First-principles data

Calculations on solid Zr(C5H5)(NMe2)2Cl (P21/c molecular solid, 4 f.u. in each primitive cell, hypothetical packing borrowed from the analogous titanium compound) with rev-vdW-DF2 (remark: this method missed its lab check on differences between like compounds; this functional's sublimation energies depend on the pseudopotentials) yield an electronic sublimation energy (no vibrational corrections) of 98.1 kJ mol⁻¹, a ΔH_sub(298 K) estimated as ΔE_static − 2RT of 93.1 kJ mol⁻¹, a negative of the intermolecular contribution to the lattice energy (−U_inter) of 104.1 kJ mol⁻¹ and a ΔE_intra (crystal conformation → relaxed gas-phase conformation) of -6.0 kJ mol⁻¹.

Calculations on solid Ga(C7H13N)Cl2H (C7H13N has SMILES C1CN2CCC1CC2) (molecular crystal, space group Pbcm, 4 formula units per primitive cell) with r2SCAN+rVV10//rev-vdW-DF2 (remark: the same calculation in rev-vdW-DF2 missed its lab check on differences between like compounds) yield an electronic sublimation energy (no vibrational corrections) of 113.9 kJ mol⁻¹ and a heat of sublimation at 298 K of 109.2 kJ mol⁻¹.

With PBE0-D4//rev-vdW-DF2, we obtain for solid C8H28N8Si (SMILES CN(C)N[Si](NN(C)C)(NN(C)C)NN(C)C) (molecular crystal, space group P2/c, 4 formula units per primitive cell) (remark: the same calculation in rev-vdW-DF2 missed its lab check on differences between like compounds) an electronic sublimation energy (no vibrational corrections) of 106.4 kJ mol⁻¹, a ΔH_sub(298 K) estimated as ΔE_static − 2RT of 101.4 kJ mol⁻¹ and a D4 dispersion contribution to the static sublimation energy of 105.5 kJ mol⁻¹.

With rev-vdW-DF2, we obtain for the sublimation Sn3(Me)6S3(s) → Sn3(Me)6S3(g) (P43212 molecular crystal, primitive cell of 4 formula units) (remark: this method missed its lab check on differences between like compounds; this functional's sublimation energies depend on the pseudopotentials) an electronic sublimation energy (no vibrational corrections) of 118.9 kJ mol⁻¹, a ΔH_sub(298 K) estimated as ΔE_static − 2RT of 114.0 kJ mol⁻¹, a negative of the intermolecular contribution to the lattice energy (−U_inter) of 145.0 kJ mol⁻¹ and a ΔE_intra (crystal conformation → relaxed gas-phase conformation) of -26.1 kJ mol⁻¹.

Calculations on solid Zr(C8H16NO)4 (C8H16NO has SMILES CC(C)N=C([O-])C(C)(C)C) (molecular crystal, space group Cc, 2 formula units per primitive cell) with r2SCAN+rVV10//rev-vdW-DF2 (remark: the same calculation in rev-vdW-DF2 missed its lab check on differences between like compounds) yield an electronic sublimation energy (no vibrational corrections) of 166.6 kJ mol⁻¹ and a heat of sublimation at 298 K of 163.2 kJ mol⁻¹.

With rev-vdW-DF2, we obtain for the sublimation Al2(StBu)6(s) → Al2(StBu)6(g) (molecular crystal, space group P-1, 1 formula unit per primitive cell, an ordered model of a disordered crystal) (remark: this method missed its lab check on differences between like compounds; this functional's sublimation energies depend on the pseudopotentials) an electronic sublimation energy (no vibrational corrections) of 182.9 kJ mol⁻¹, a ΔH_sub(298 K) estimated as ΔE_static − 2RT of 178.0 kJ mol⁻¹, a negative of the intermolecular contribution to the lattice energy (−U_inter) of 195.8 kJ mol⁻¹ and a ΔE_intra (crystal conformation → relaxed gas-phase conformation) of -12.8 kJ mol⁻¹.

With PBE0-D4//rev-vdW-DF2, we obtain for solid Rh(C5H7O3)3 (C5H7O3 has SMILES COC(=O)C=C(C)[O-]) (P-1 molecular solid, 2 f.u. in each primitive cell, hypothetical packing borrowed from the analogous aluminum compound) (remark: the same calculation in rev-vdW-DF2 missed its lab check on differences between like compounds) an electronic sublimation energy (no vibrational corrections) of 129.5 kJ mol⁻¹, a ΔH_sub(298 K) estimated as ΔE_static − 2RT of 124.5 kJ mol⁻¹ and a D4 dispersion contribution to the static sublimation energy of 135.6 kJ mol⁻¹.

Calculations on solid In(iPr-guan)3 (P-1 phase, molecular solid, 2 formula units in each primitive cell) with r2SCAN+rVV10//rev-vdW-DF2 (remark: the same calculation in rev-vdW-DF2 missed its lab check on differences between like compounds) yield an electronic sublimation energy (no vibrational corrections) of 160.5 kJ mol⁻¹ and a heat of sublimation at 298 K of 156.9 kJ mol⁻¹.